compound	case	theory	remark	energy of the transition state relative to the neutral passivated site alone and a hole at the valence edge of 4H-SiC [eV]	energy of the final state relative to the neutral passivated site alone and a hole at the valence edge of 4H-SiC [eV]
C dangling bond back-bonded to three Si atoms near the interface of SiO2 on the polar faces of 4H-SiC (model 3)	0.8 Å into the 4H-SiC from interface 2, the C face, (000-1), of 4H-SiC against SiO2, total charge +1, reaction: C-H → bare C + H in a nearby bond	r2SCAN	one path at one site in one model; the bonds that change differ from those named; the same calculation in HSE06 missed its lab check	3.40	2.61